clean (110) surface of GaAs, surface As atom (bonded to 3 Ga, and to Si of the adsorbate; 0.4 Å below the adsorbate-free surface's top heavy atom) beside reacted SiCl4 (split into Cl3Si (on As) and Cl (on Ga)), coverage 0.74 per nm²
functional: r2SCAN ΔSCF on r2SCAN+rVV10 geometries
remark: its lab check passed, but had no case like this; other products may be lower
core-level As 3d5/2 binding-energy shift (relative to the substrate's own line): 0.64 eV
initial-state part of the As 3d5/2 shift (relative to the substrate's own line): 0.40 eV
final-state (screening) part of the As 3d5/2 shift (relative to the substrate's own line): 0.24 eV